crystal & case & functional & remark & result \\
\hline
amorphous In-Ga oxide (In:Ga = 1:2) & O atom (neighbours Ga at 1.87 Å (which has 4 O), Ga at 1.89 Å (3 O), Ga at 1.92 Å (5 O); 3.05 Å from the defect) at an O vacancy with one H 2.5 Å away (charge 0; as H on metal; the missing O was bonded to 1 In and 3 Ga; the metals nearest to the vacant site are Ga at 1.8 Å, Ga at 2.0 Å, Ga at 2.3 Å, In at 2.6 Å and Ga at 3.2 Å) & LAK on r2SCAN geometries & a learned potential made the glass; this form is never the stable one in HSE06 & net s spin on the atom (in its PAW sphere) 0.005 electrons; net p spin on the atom (in its PAW sphere) 0.042 electrons \\
amorphous indium gallium zinc oxide with an atomic ratio of In:Ga:Zn = 4:2:3 & In atom (neighbours O at 2.06, 2.07, 2.11, 2.11 and 2.45 Å; nearest metal Zn at 3.19 Å; 5.25 Å from the defect) at an O vacancy holding one H (charge 0; as H on metal; the missing O was bonded to 3 In and 1 Zn; nearest metals In at 1.9 Å, In at 2.4 Å, Zn at 2.5 Å, In at 2.6 Å and Zn at 3.6 Å) & HSE06 on r2SCAN geometries & a learned potential made the glass; it may ionize in a larger cell; this form is never the stable one in HSE06 & net s spin on the atom (in its PAW sphere) 0.006 electrons; net p spin on the atom (in its PAW sphere) 0.002 electrons; net d spin on the atom (in its PAW sphere) 0.000 electrons \\
non-crystalline Ga-Zn oxide of metal composition Ga:Zn = 2:1 & Ga atom (neighbours O at 1.85, 1.91, 1.96 and 2.14 Å; nearest metal Ga at 2.79 Å; 1.73 Å from the defect) with the most spin in its sphere at an O vacancy (charge +1; the missing O was bonded to 2 Ga and 1 Zn; nearest metals Ga at 1.7 Å, Zn at 2.3 Å, Ga at 3.1 Å, Ga at 3.3 Å and Ga at 3.4 Å) & r2SCAN & a learned potential made the glass; it may ionize in a larger cell; this form is never the stable one in HSE06 & net s spin on the atom (in its PAW sphere) 0.144 electrons; net p spin on the atom (in its PAW sphere) 0.095 electrons; net d spin on the atom (in its PAW sphere) 0.006 electrons \\
amorphous In-Ga oxide (In:Ga = 1:5) & O atom (neighbours Ga at 1.89 Å (which has 4 O), Ga at 1.92 Å (5 O), Ga at 2.07 Å (4 O); 2.68 Å from the defect) at an O vacancy with one H 3.3 Å away (charge 0; as H on metal; the missing O was bonded to 3 Ga; the metals nearest to the vacant site are Ga at 1.4 Å, Ga at 1.8 Å, Ga at 2.2 Å, Ga at 3.2 Å and Ga at 3.6 Å) & HSE06 on r2SCAN geometries & a learned potential made the glass; this form is never the stable one in HSE06 & net s spin on the atom (in its PAW sphere) 0.009 electrons; net p spin on the atom (in its PAW sphere) 0.051 electrons \\